ZrF4 in amorphous form, reaction Zr(PMe3)2* + 4 F* → Zr vacancy + ZrF4(PMe3)2(g) at a top Zr atom (originally bonded to 6 F), surface unit cell of 1.39 nm²; HSE06-D3(BJ)//r2SCAN+rVV10 (remark: not checked against measurements; a state may be metastable; one site of one small amorphous model); etch product desorption energy: 3.54 eV
reaction Zr(CH3O)(MeCp)2(CH3)* → Zr(CH3O)(MeCp)2* + CH3* on Al-terminated D023-ZrAl3(110); optB88-vdW//rev-vdW-DF2 (remark: the same calculation in rev-vdW-DF2 missed its lab check); Ea from the adsorbed reactant: 0.47 eV; ETS − E(gas-phase reactant): -1.00 eV
GaN(10-10) with 1 ML of NH2 on Ga and 1 ML of H on N (1 ML = one per top-layer atom of that element), surface N atom (bonded to 3 H and Ga; donating an H bond to Br, donating an H bond to N; 0.1 Å above the adsorbate-free surface's top heavy atom) beside reacted HBr (split into Br (with no bond to the surface) and H (on N)), surface coverage 1.01 nm⁻²; r2SCAN on r2SCAN+rVV10 geometries (remark: other products may be lower); Bader atomic charge q(N) in the electronic ground state: -1.38 e; net Bader charge of the core-ionized nitrogen atom, core-hole charge included: -1.34 e
a-InGaO (In:Ga = 1:2), Ga atom (bonded to 5 O; 3.36 Å from the defect) at interstitial H (charge -1; as H on metal; nearest metals Ga at 1.6 Å, Ga at 2.2 Å, Ga at 2.6 Å, In at 2.8 Å and Ga at 3.1 Å); HSE06 on r2SCAN geometries (remark: such values missed their lab check; a learned potential made the glass; usually not the lowest form at this charge); C_Q(⁷¹Ga): 21.5 MHz
luzonite Ga3AlAs4 in P-43m, Pb on Al's site, an ordered alloy; DD-RSH-CAM (remark: a charge may not be stable; this method missed its lab check on levels); ZPL position for hole capture by a center of charge 0: 1.52 eV; structural relaxation energy after a defect of charge 0 captures a hole: 0.17 eV; average vibrational quantum for hole capture by a center of charge 0: 24 meV; lower-bound estimate of the Huang–Rhys parameter S for hole trapping in charge state 0: 6.9; classical barrier for nonradiative hole capture in charge state 0: 2.74 eV; photoluminescence peak energy for radiative recombination of a valence-band hole with the defect in charge state 0: 1.36 eV
bare InN(11-20), reaction Mg(C5H5)2(g) → MgC5H5* + C5H5* (dissociative adsorption; MgC5H5 goes to the N atom and C5H5 to the In atom) at two top atoms that face each other across a trough (bare In and bare N), surface cell area 1.40 nm²; r2SCAN+rVV10 (remark: this method missed its lab check on barriers; a higher saddle may lie on the way; a lower path may exist; the saddle may be that of another motion); surface reaction barrier from the adsorbed reactant, E_act: 1.39 eV; transition-state energy relative to the separated reactants: -0.69 eV; reverse barrier from an intermediate: 0.55 eV
HfC in Fm-3m, Ga diffusion by exchange with a vacancy, substituting for C, as a complex with a vacant C site; PBEsol on r2SCAN geometries (remark: not checked against measurements); binding energy of the solute–vacancy pair (positive values mean binding): 0.06 eV
polar orthorhombic (Pca21) Hf0.25Zr0.75O2 with Y on 6.25% of the cation sites and compensating vacancies on 1.56% of the O sites, stress-free, one quasi-random Zr23Hf7Y2O63 cell; HSE06 (remark: not checked against measurements); a lattice parameter: 5.273 Å; lattice constant b: 5.067 Å; cell length c: 5.105 Å